DFT results

- wurtzite GaN (P63mc), Fe on Ga's site next to a vacancy of N, charge +1, spin 5/2, about Cs symmetry, nucleus: Ga with 4 N at 1.94 to 1.95 Å, 3.2 Å from the atom with the most spin: r2SCAN on HSE06 geometries (remark: the isotropic part lacks core polarization; in a test radical the isotropic part was over 25% off the all-electron value) Fermi contact term for ⁶⁹Ga 13.9 MHz, ⁶⁹Ga anisotropic hyperfine parameter b (A∥ = a + 2b) 1.38 MHz